When Ba2Ru3O8 (C2/m) is calculated with DFT (r2SCAN), the magnetization M is 0.00 μ_B/atom.
When Fe₃Ni₁₃ (P-6m2) (j: 0.1, double counting: fixed, bands: r2scan, kelvin: 600, wavelength: 5000) is calculated with r2SCAN+DMFT at 600 K with J = 0.1 eV and a fixed double counting, paramagnetic, from the conductivity under 0.5 eV, the DMFT plasma energy from the partial conductivity sum rule with a cutoff of 0.5 eV is 5.66 eV.
We ran r2SCAN+U on Ni2MnTi3(PO4)6 (R3) and found that its G-modulus is 59 GPa and its E is 153 GPa.
When Lu₂UO₆ (P2/c) is calculated with hybrid DFT (HSE06), the calculated Eg is 2.89 eV.
When InSbSe (Pnma) is calculated with r2SCAN+rVV10, the E_f is -0.42 eV/atom.
We ran AMSET without the carriers' screening of phonons (r2SCAN's bands fitted to HSE06's, with spin-orbit coupling) on In₂Te₂Se (Cc) and found that its hole mobility at 600 K (AMSET) is 14 cm² V⁻¹ s⁻¹, its maximum p-type power factor at 600 K from AMSET is 6.6 μW/(cm K²), its AMSET thermopower at 600 K for 10¹⁹ cm⁻³ hole doping is 361 uV/K, its dimensionless figure of merit at 600 K, optimized over hole concentration, for an assumed phonon thermal conductivity is 0.30, its hole mobility μh at 600 K along the second-highest-mobility axis (AMSET) is 14 cm² V⁻¹ s⁻¹ and its hole POP scattering rate at 600 K (undoped crystal) is 179.7 per ps.
When CaAsP₂ (P-1) is calculated with hybrid DFT (HSE06), the calculated Eg is 0.36 eV.
We ran isotropic Eliashberg theory in r2SCAN on V₃C₂ (R-3m) (spin-orbit: if heavy) and found that its Tc (isotropic Migdal–Eliashberg) is 0.0 K.
We ran r2SCANh on Cu₄TiS₄ (I-42m) and found that its magnetization M is 0.00 μ_B/atom.
When LiSr₃TaO₆ (R-3c) is calculated with DFT (r2SCAN), the mean atomic volume is 14.1 A^3/atom.
We ran DFT (r2SCAN) on GdBi (P4/mmm) and found that its ρ is 10.32 g cm⁻³, its formation energy ΔEcp relative to the most competing phases is 317 meV per atom, its cohesive energy is 3.92 eV/atom and its electronic density of states at the Fermi level N(EF) is 0.82 per eV per atom.
When Lu₂InC (P6₃/mmc) is calculated with DFT (r2SCAN), the Fermi velocity (RMS average) is 5.25 10⁵ m/s, the ωp,a is 4.52 eV, the plasma frequency for light polarized along b is 4.52 eV and the plasma frequency ωp along c is 0.56 eV.
We ran r2SCAN+U on AgTiF₆ (P-1) and found that its ρ is 4.03 g cm⁻³ and its formation energy ΔEcp relative to the most competing phases is -7 meV per atom.
When the (100) surface of filled skutterudite BaOs₄Sb₁₂ is calculated with DFT (r2SCAN), the surface energy γ is 0.89 J m-2.
When wurtzite-stannite Li₂CdGeS₄ is calculated with G0W0 from r2SCAN, the calculated difference between the direct and fundamental G0W0 band gaps without excitonic effects is 0.00 eV.
When Rb₂GeS₃ (C2/m) (temperature: 600, bands: hse06, carriers: holes, doping: 19) is calculated with strained cells' levels (r2SCAN, without spin-orbit coupling), the deformation potential constant for holes is 1.2 eV.
When Al₃VO₆ (R3) is calculated with r2SCAN+U, the B0 is 246 GPa.
When half-Heusler TiPtGe is calculated with HSEsol, the static dielectric constant is 20.7.
We ran r2SCAN+rVV10, harmonic on LaInS₃ (Pnma) (element: In) and found that its r2SCAN wavenumber of the lowest Γ-point optical phonon (negative when imaginary) is 58 cm⁻¹, its largest vibrational wavenumber at the Brillouin-zone centre (r2SCAN, LO shift omitted) is 326 cm⁻¹, its minimum r2SCAN phonon frequency at cell-doubling zone-boundary points (negative if imaginary) is 33 cm⁻¹, its frequency of the most unstable phonon mode from r2SCAN (negative, or 0 if all modes are stable) is 0 cm⁻¹, its highest phonon frequency calculated with r2SCAN is 328 cm⁻¹ and its avg. phonon freq. (DFT, r2SCAN) is 181 cm⁻¹.
We ran DFT (r2SCAN) on Mn₃Co₂₀B₆ (Fm-3m) and found that its B0 is 204 GPa.
When RbMn₂S₄ (P2/m) is calculated with DFT (r2SCAN), the magnetization M is 0.04 μ_B/atom.
When Ta₄FeGe (P4/mcc) is calculated with Meep, on r2SCAN, the wire grid polarizer contrast ratio at 248 nm is 34.5 dB and the wire-grid transmittance T at λ = 248 nm is 45 %.
When Ba3Ir2O9 (R-3m) is calculated with DFT (r2SCAN), the G-modulus is 55 GPa and the E is 140 GPa.
We ran DFT (r2SCAN) on pyrite-type PtP₂ and found that its G-modulus is 133 GPa and its E is 324 GPa.